1. tetragonal ScAuGe [No. 129], (100) face, 11.9 Å film: PBE mean distance to the nearest neighbour 2.735 Å, distance between the film's outermost nuclei 9.750 Å, shortest distance between two atoms 2.648 Å
2. hexagonal Sb2Ge3O9 [No. 176], free-standing 2D crystal, 1 layer: r2SCAN+D3(BJ) mean distance to the nearest neighbour 1.774 Å, height between the outermost atoms 4.827 Å, lattice constant a 7.170 Å
3. Td-tungsten ditelluride, free-standing 2D crystal, 2 layers: PBE+D3(BJ) mean distance to the nearest neighbour 2.747 Å, height between the outermost atoms 11.05 Å, mean spacing of the layers 6.871 Å
4. CrB-type SrSi [Cmcm], (001) surface, 12.2 Å film: PBE mean distance to the nearest neighbour 2.834 Å, distance between the film's outermost nuclei 10.72 Å, shortest distance between two atoms 2.396 Å
5. hexagonal MgScPtSi [No. 186], (10-10) face, 11.2 Å film: PBEsol mean distance to the nearest neighbour 2.556 Å, distance between the film's outermost nuclei 10.02 Å, shortest distance between two atoms 2.332 Å
6. AlFe [Pm-3m], (110) surface, 4.0 Å film: PBEsol mean distance to the nearest neighbour 2.536 Å, distance between the film's outermost nuclei 2.775 Å, shortest distance between two atoms 2.518 Å
7. NbC [F-43m], (110) surface, 13.7 Å film: PBE mean distance to the nearest neighbour 2.060 Å, distance between the film's outermost nuclei 12.01 Å, shortest distance between two atoms 2.021 Å
8. hexagonal CoPd [No. 187], (11-20) face, 7.9 Å film: PBEsol mean distance to the nearest neighbour 2.420 Å, distance between the film's outermost nuclei 6.847 Å, shortest distance between two atoms 2.308 Å